{"compound": "hexagonal CuSiTb", "space_group": "P6₃/mmc", "method": "r²SCAN", "average atomic basin volume of terbium from Bader analysis [Å^3]": 16.9, "average atomic basin volume of copper from Bader analysis [Å^3]": 16.7, "average atomic basin volume of silicon from Bader analysis [Å^3]": 22.4}
{"compound": "monoclinic C₁₄H₁₈Cl₃NO₂S", "space_group": "P2₁", "method": "r²SCAN+rVV10", "average atomic basin volume of carbon from Bader analysis [Å^3]": 9.2, "average atomic basin volume of hydrogen from Bader analysis [Å^3]": 6.7, "average atomic basin volume of oxygen from Bader analysis [Å^3]": 15.6, "average atomic basin volume of nitrogen from Bader analysis [Å^3]": 15.8, "average atomic basin volume of sulfur from Bader analysis [Å^3]": 16.6, "average atomic basin volume of chlorine from Bader analysis [Å^3]": 28.3}
{"compound": "tetragonal CaIn₅Mg", "space_group": "P4/mmm", "method": "r²SCAN", "average atomic basin volume of calcium from Bader analysis [Å^3]": 14.7, "average atomic basin volume of magnesium from Bader analysis [Å^3]": 7.0, "average atomic basin volume of indium from Bader analysis [Å^3]": 32.4}
{"compound": "La3MnCo8", "space_group": "R3m", "method": "r²SCAN", "average atomic basin volume of lanthanum from Bader analysis [Å^3]": 19.4, "average atomic basin volume of manganese from Bader analysis [Å^3]": 14.3, "average atomic basin volume of cobalt from Bader analysis [Å^3]": 14.7}
{"compound": "triclinic C₆H₁₆Cl₄N₂O₄Pd", "space_group": "P1̄", "method": "r²SCAN+rVV10", "average atomic basin volume of nitrogen from Bader analysis [Å^3]": 11.8, "average atomic basin volume of hydrogen from Bader analysis [Å^3]": 4.5, "average atomic basin volume of palladium from Bader analysis [Å^3]": 20.5, "average atomic basin volume of carbon from Bader analysis [Å^3]": 7.1, "average atomic basin volume of oxygen from Bader analysis [Å^3]": 16.8, "average atomic basin volume of chlorine from Bader analysis [Å^3]": 30.8}
{"compound": "monoclinic Al₂CuO₁₄P₄", "space_group": "P2₁/c", "method": "r²SCAN+U", "average atomic basin volume of copper from Bader analysis [Å^3]": 12.7, "average atomic basin volume of aluminum from Bader analysis [Å^3]": 3.2, "average atomic basin volume of phosphorus from Bader analysis [Å^3]": 2.7, "average atomic basin volume of oxygen from Bader analysis [Å^3]": 15.3}
{"compound": "monoclinic Ni₃Sb₅Sn", "space_group": "P2/m", "method": "r²SCAN", "average atomic basin volume of nickel from Bader analysis [Å^3]": 14.3, "average atomic basin volume of tin from Bader analysis [Å^3]": 22.8, "average atomic basin volume of antimony from Bader analysis [Å^3]": 24.7}
{"compound": "ZnAlSn2As4", "space_group": "I-42m", "method": "r²SCAN+rVV10", "average atomic basin volume of zinc from Bader analysis [Å^3]": 16.3, "average atomic basin volume of aluminum from Bader analysis [Å^3]": 7.9, "average atomic basin volume of tin from Bader analysis [Å^3]": 26.0, "average atomic basin volume of arsenic from Bader analysis [Å^3]": 32.7}
{"compound": "orthorhombic FeO₄Se", "space_group": "Pmn2₁", "method": "r²SCAN+U", "average atomic basin volume of iron from Bader analysis [Å^3]": 10.1, "average atomic basin volume of selenium from Bader analysis [Å^3]": 8.1, "average atomic basin volume of oxygen from Bader analysis [Å^3]": 13.7}
{"compound": "monoclinic HNaS₃", "space_group": "P2₁", "method": "r²SCAN", "average atomic basin volume of sodium from Bader analysis [Å^3]": 10.0, "average atomic basin volume of hydrogen from Bader analysis [Å^3]": 4.5, "average atomic basin volume of sulfur from Bader analysis [Å^3]": 28.0}
{"compound": "triclinic CoO₁₄S₂Tb₂Te₂", "space_group": "P1̄", "method": "r²SCAN+U", "average atomic basin volume of terbium from Bader analysis [Å^3]": 13.6, "average atomic basin volume of cobalt from Bader analysis [Å^3]": 8.8, "average atomic basin volume of tellurium from Bader analysis [Å^3]": 19.2, "average atomic basin volume of sulfur from Bader analysis [Å^3]": 3.5, "average atomic basin volume of oxygen from Bader analysis [Å^3]": 14.7}
{"compound": "triclinic PdS₁₀Ti₅", "space_group": "P1̄", "method": "r²SCAN", "average atomic basin volume of palladium from Bader analysis [Å^3]": 15.8, "average atomic basin volume of titanium from Bader analysis [Å^3]": 8.8, "average atomic basin volume of sulfur from Bader analysis [Å^3]": 24.1}
{"compound": "monoclinic ordered Hf₀.₂₅Zr₀.₇₅Si", "space_group": "Pm", "method": "r²SCAN", "average atomic basin volume of hafnium from Bader analysis [Å^3]": 15.1, "average atomic basin volume of zirconium from Bader analysis [Å^3]": 14.9, "average atomic basin volume of silicon from Bader analysis [Å^3]": 20.0}
{"compound": "NbRh2Pt6", "space_group": "C2/m", "method": "r²SCAN", "average atomic basin volume of niobium from Bader analysis [Å^3]": 11.4, "average atomic basin volume of rhodium from Bader analysis [Å^3]": 14.1, "average atomic basin volume of platinum from Bader analysis [Å^3]": 16.1}
{"compound": "monoclinic C₁₁H₁₂O₅", "space_group": "Cc", "method": "r²SCAN+rVV10", "average atomic basin volume of carbon from Bader analysis [Å^3]": 8.4, "average atomic basin volume of hydrogen from Bader analysis [Å^3]": 6.1, "average atomic basin volume of oxygen from Bader analysis [Å^3]": 15.5}
{"compound": "tetragonal Ba₂FO₃Rh", "space_group": "P4/nmm", "method": "r²SCAN", "average atomic basin volume of barium from Bader analysis [Å^3]": 23.3, "average atomic basin volume of rhodium from Bader analysis [Å^3]": 12.2, "average atomic basin volume of oxygen from Bader analysis [Å^3]": 12.6, "average atomic basin volume of fluorine from Bader analysis [Å^3]": 15.8}
{"compound": "monoclinic Ag₂AuCa₆N", "space_group": "P2₁/c", "method": "r²SCAN", "average atomic basin volume of calcium from Bader analysis [Å^3]": 16.4, "average atomic basin volume of silver from Bader analysis [Å^3]": 50.6, "average atomic basin volume of gold from Bader analysis [Å^3]": 44.9, "average atomic basin volume of nitrogen from Bader analysis [Å^3]": 22.6}
{"compound": "orthorhombic NbPdPt₆", "space_group": "Fmmm", "method": "r²SCAN", "average atomic basin volume of niobium from Bader analysis [Å^3]": 11.7, "average atomic basin volume of palladium from Bader analysis [Å^3]": 14.2, "average atomic basin volume of platinum from Bader analysis [Å^3]": 16.2}
{"compound": "triclinic C₇H₁₃EuN₂O₁₂", "space_group": "P1̄", "method": "r²SCAN+rVV10", "average atomic basin volume of nitrogen from Bader analysis [Å^3]": 13.1, "average atomic basin volume of hydrogen from Bader analysis [Å^3]": 2.2, "average atomic basin volume of europium from Bader analysis [Å^3]": 14.2, "average atomic basin volume of carbon from Bader analysis [Å^3]": 6.8, "average atomic basin volume of oxygen from Bader analysis [Å^3]": 16.5}
{"compound": "Mn3ClF5", "space_group": "Cmmm", "method": "r²SCAN+U", "average atomic basin volume of manganese from Bader analysis [Å^3]": 10.5, "average atomic basin volume of chlorine from Bader analysis [Å^3]": 25.3, "average atomic basin volume of fluorine from Bader analysis [Å^3]": 14.5}
{"compound": "orthorhombic FrCdCmSe₃", "space_group": "Cmcm", "method": "r²SCAN+rVV10", "average atomic basin volume of francium from Bader analysis [Å^3]": 42.7, "average atomic basin volume of cadmium from Bader analysis [Å^3]": 20.1, "mean Bader volume per curium atom [Å^3]": 20.6, "average atomic basin volume of selenium from Bader analysis [Å^3]": 37.5}
{"compound": "trigonal BiO₈P₂Rb₃", "space_group": "P3̄m1", "method": "r²SCAN", "average atomic basin volume of rubidium from Bader analysis [Å^3]": 25.4, "average atomic basin volume of bismuth from Bader analysis [Å^3]": 17.3, "average atomic basin volume of phosphorus from Bader analysis [Å^3]": 2.8, "average atomic basin volume of oxygen from Bader analysis [Å^3]": 17.1}
{"compound": "HgMn2SnCl8", "space_group": "P2/m", "method": "r²SCAN+U+rVV10", "average atomic basin volume of mercury from Bader analysis [Å^3]": 19.8, "average atomic basin volume of manganese from Bader analysis [Å^3]": 11.6, "average atomic basin volume of tin from Bader analysis [Å^3]": 21.4, "average atomic basin volume of chlorine from Bader analysis [Å^3]": 29.1}
{"compound": "tetragonal CaLaMg₂", "space_group": "P4/mmm", "method": "r²SCAN", "average atomic basin volume of calcium from Bader analysis [Å^3]": 18.1, "average atomic basin volume of lanthanum from Bader analysis [Å^3]": 34.7, "average atomic basin volume of magnesium from Bader analysis [Å^3]": 36.8}